First-principles data

Compound, Space group, Case, Method, Remark, Result
(10-10)-oriented W3Mo3Al2 surface, "R32, no. 155", 10.1 Å film, HISS, -, density of states within about 0.2 eV of the Fermi level 0.407 states/eV per atom
Ti5Al11, "P4mm, no. 99", "Al-site Zn (site 7 of 7), 1 in 22", DFT-PBEsol, -, density of states within about 0.4 eV of the Fermi level 0.487 states/eV per atom
Ti2WSi2, "P4/mbm, no. 127", -, AM05, -, energy of formation -0.75 eV per atom
Zr2TiN, "Immm, no. 71", "neutral Ti self-interstitial, 36-atom cell, from the pure elements", r²SCAN+SOC, -, defect formation energy 4.03 eV
Hf2Nb4CN5, "P3m1, no. 156", "neutral Nb vacancy defect (site 4 of 4), 48-atom cell, from the pure elements", MACE-MPA-0 (machine-learned potential), -, defect formation energy 2.22 eV
Sc5Pd2Au, I4/mcm, "neutral Pd-on-Sc antisite (12-fold site), 32-atom cell, from the pure elements", PET-OMat-S (machine-learned potential), -, defect formation energy -0.39 eV
(1 0 0)-oriented Cs2CuAuBr6 surface, "I4/mmm, no. 139", 15.1 Å film, PET-OMAD-S+D3(BJ) (machine-learned potential), -, surface energy 0.32 J/m²
Pt2In3, "P-3m1, no. 164", "In-site Pd (6-fold site), 1 in 18", DFT-r2SCAN, -, density of states within about 0.4 eV of the Fermi level 0.274 states/eV per atom
Mn2Fe3Ni5, "P2/m, no. 10", -, DFT-r2SCAN, "doubtful: the cells may be in different spin or electronic states, so their differences needn't come from the stated change", density of states within about 0.4 eV of the Fermi level 0.620 states/eV per atom
(1 1 0)-oriented Ti4Ru5Sn surface, "P4/mmm, no. 123", 8.7 Å film, vdW-DF3-opt1, -, work function 4.69 eV
(1 0 0)-oriented MgTiNi surface, "P4/nmm, no. 129", 4.5 Å film, DFT-PBEsol, -, density of states within about 0.2 eV of the Fermi level 1.231 states/eV per atom
SrCu, "Pnma, no. 62", "Sr-site Hf (7-fold site), 1 in 16", DFT-r2SCAN, doubtful: the result may have an error that comes from the set-up or the analysis, mean distance from the doped site to its 7 nearest neighbours 2.935 Å